First-principles data

Task: estimate the r2SCAN result for silicon(IV) oxide (P2_1/c).
Answer: a-axis lattice constant 8.498 angstrom, length of lattice vector b 4.950 angstrom, c-axis length 9.820 angstrom, mass per unit volume 2.333 g/cm^3, mean NN distance 1.611 angstrom and β (conventional cell) 124.1 deg
Experimentally, SiO2 (hexagonal) has a density of 2650 kg/m³ (298 K).